Computed values

ordered Mg0.75Zn0.25O (Pmmm, No. 47), -3% uniaxial strain along [100], other dimensions held
functional: rigid-ion Morse (force field)
energy relative to the unstrained cell: 8.957 meV/atom
uniaxial stress, positive in tension: -10.55 GPa

ordered Hf0.4Zr0.6N (C2/m, No. 12), +1.5% shear strain between [001] and [010]
functional: PET-OMat-S (machine-learned potential)
energy relative to the unstrained cell: 1.333 meV/atom
shear stress: 2.404 GPa

marcasite-type RuSb2, +2.4% biaxial strain in the (001) plane
functional: GGA-PBE
energy relative to the unstrained cell: 22.08 meV/atom
mean in-plane stress, positive in tension: 6.502 GPa

Ga1 Mg1 O4 Sc1 (R3m, No. 160), -1.5% biaxial strain in the (0001) plane
functional: SevenNet-l3i5 (machine-learned potential)
energy relative to the unstrained cell: 4.210 meV/atom
mean in-plane stress, positive in tension: -4.044 GPa

In1 Li2 Pb1 (Fm-3m, No. 225), +2% biaxial strain in the (001) plane
functional: GGA-PBE
energy relative to the unstrained cell: 1.987 meV/atom
mean in-plane stress, positive in tension: 0.639 GPa

N5 Nb1 Ti4 (C2/m, No. 12), +1% biaxial strain in the (010) plane
functional: SevenNet-l3i5 (machine-learned potential)
energy relative to the unstrained cell: 2.977 meV/atom
mean in-plane stress, positive in tension: 4.850 GPa

Co1 Rh1 Ru1 Ta1 (Pmmm, No. 47), +3% uniaxial strain along [010]
functional: PET-OMat-S (machine-learned potential)
energy relative to the unstrained cell: 7.010 meV/atom
uniaxial stress, positive in tension: 5.295 GPa

O1 Sn1, freestanding sheet, -1% biaxial strain in its plane
functional: GGA-PBE
energy relative to the unstrained cell: 2.159 meV/atom
mean in-plane stress, positive in tension: -0.722 N/m

TaVO4 (Cmmm), +1.6% biaxial strain in the (001) plane
functional: r²SCAN
remark: doubtful: it includes the strain energy of another functional's geometry
energy relative to the unstrained cell: 12.39 meV/atom

Ba2LaSbO6 (R-3), +1.5% shear strain between [1-100] and [11-20]
functional: GGA-PBEsol
energy relative to the unstrained cell: 0.360 meV/atom
shear stress: 0.555 GPa

ordered GaTe0.5Se0.5 (R3m, No. 160), -1.5% biaxial strain in the (0001) plane, other dimensions held
functional: MACE-MPA-0+D3(BJ) (machine-learned potential)
energy relative to the unstrained cell: 3.678 meV/atom
mean in-plane stress, positive in tension: -1.506 GPa

Al3 As2 P1 (I-4m2, No. 119), -2.25% uniaxial strain along [100]
functional: r²SCAN
energy relative to the unstrained cell: 4.504 meV/atom
uniaxial stress, positive in tension: -2.936 GPa

Mo1 S2 Se2 W1 (P-6m2, No. 187), +3.6% biaxial strain in the (0001) plane
functional: GFN1-xTB (tight binding)
energy relative to the unstrained cell: 26.78 meV/atom
mean in-plane stress, positive in tension: 6.170 GPa

B2 YZn (Pm-3m, No. 221), -2% biaxial strain in the (111) plane
functional: PET-MAD-S 1.6 (machine-learned potential)
energy relative to the unstrained cell: 7.038 meV/atom
mean in-plane stress, positive in tension: -2.546 GPa

NaHZnP2O7 (P-1), +3% uniaxial strain along [100]
functional: GGA-PBE
energy relative to the unstrained cell: 1.455 meV/atom
uniaxial stress, positive in tension: 1.292 GPa

S1 Sb2 Te2, freestanding sheet, +1.5% biaxial strain in its plane
functional: PBE+D2
energy relative to the unstrained cell: 3.733 meV/atom
mean in-plane stress, positive in tension: 1.318 N/m

ordered Sn0.25Si0.75 (P3m1, No. 156), -1.6% uniaxial strain along [11-20]
functional: GGA-PBEsol
remark: doubtful: it includes the strain energy of another functional's geometry
energy relative to the unstrained cell: 3.590 meV/atom

ordered Cd0.5Zn0.5Se (P3m1, No. 156), +1% biaxial strain in the (0001) plane, other dimensions held
functional: WC
energy relative to the unstrained cell: 2.051 meV/atom
mean in-plane stress, positive in tension: 1.244 GPa

Cr1 F2 (P2_1/c, No. 14), +0.75% uniaxial strain along [100]
functional: SevenNet-0+D3(BJ) (machine-learned potential)
remark: doubtful: it relaxed to a cell whose proportions differ from the given one's by over 8%
energy relative to the unstrained cell: 0.037 meV/atom
uniaxial stress, positive in tension: 0.145 GPa

ThCr2Si2-type LaCo2P2 (I4/mmm), +3% biaxial strain in the (110) plane, other dimensions held
functional: GGA-PBEsol
remark: doubtful
energy relative to the unstrained cell: 23.16 meV/atom

SnGeO4 (Pmn21), +2% biaxial strain in the (010) plane, other dimensions held
functional: rigid-ion Morse (force field)
energy relative to the unstrained cell: 14.07 meV/atom
mean in-plane stress, positive in tension: 10.11 GPa

anatase-type SnO2, +3% uniaxial strain along [001], other dimensions held
functional: PET-OMat-S (machine-learned potential)
energy relative to the unstrained cell: 7.123 meV/atom
uniaxial stress, positive in tension: 5.257 GPa

Al1 Cl3 (C2/m, No. 12), +0.75% biaxial strain in the (001) plane
functional: MACE-MPA-0+D3(BJ) (machine-learned potential)
energy relative to the unstrained cell: 0.734 meV/atom
mean in-plane stress, positive in tension: 0.681 GPa

Al4 Au1 Mn1 (I422, No. 97), -0.75% uniaxial strain along [001]
functional: MACE-MPA-0 (machine-learned potential)
energy relative to the unstrained cell: 0.431 meV/atom
uniaxial stress, positive in tension: -1.146 GPa

Al1 O4 P1 (P6_3mc, No. 186), -2.4% biaxial strain in the (0001) plane
functional: PET-OMAD-S (machine-learned potential)
energy relative to the unstrained cell: 12.79 meV/atom
mean in-plane stress, positive in tension: -4.831 GPa

Hf1 O6 Sr2 Zr1 (I4/m, No. 87), -3% biaxial strain in the (110) plane, other dimensions held
functional: MACE-MPA-0+D3(BJ) (machine-learned potential)
energy relative to the unstrained cell: 35.44 meV/atom
mean in-plane stress, positive in tension: -14.69 GPa

Hf5 N6 Nb1 (C2/m, No. 12), +1% uniaxial strain along [100]
functional: MACE-MPA-0 (machine-learned potential)
energy relative to the unstrained cell: 1.099 meV/atom
uniaxial stress, positive in tension: 2.980 GPa

Mg2Sc2AlGaO8 (Pm), -0.8% uniaxial strain along [100]
functional: PET-OMat-S (machine-learned potential)
energy relative to the unstrained cell: 0.397 meV/atom
uniaxial stress, positive in tension: -1.422 GPa

Cs2 F12 Zn3 Zr1 (R-3m, No. 166), +2.4% biaxial strain in the (0001) plane
functional: r²SCAN
energy relative to the unstrained cell: 5.490 meV/atom
mean in-plane stress, positive in tension: 2.347 GPa

MnCoPdNi (Pmm2), +2% biaxial strain in the (010) plane, other dimensions held
functional: SevenNet-l3i5 (machine-learned potential)
remark: doubtful: it relaxed to a cell whose proportions differ from the given one's by over 8%
energy relative to the unstrained cell: 7.812 meV/atom
mean in-plane stress, positive in tension: 4.707 GPa

HgZnSiSe2S2 (P-4), -3% biaxial strain in the (110) plane
functional: MACE-MPA-0 (machine-learned potential)
energy relative to the unstrained cell: 10.25 meV/atom
mean in-plane stress, positive in tension: -2.296 GPa

ordered Sn0.5Si0.5Se2 (C2, No. 5), +1% biaxial strain in the (001) plane, other dimensions held
functional: GGA-PBEsol
energy relative to the unstrained cell: 0.954 meV/atom
mean in-plane stress, positive in tension: 0.522 GPa